Calculated properties

DFT (LDA) predicts that STi [P-6m2] has a D(E) averaged from about 0.4 eV below to about 0.4 eV above EF of 0.375 states/eV per atom.

DFT-PBEsol predicts that Mg2Pt9Ru [P4/mmm] has a D(E) averaged from about 0.4 eV below to about 0.4 eV above EF of 0.961 states/eV per atom.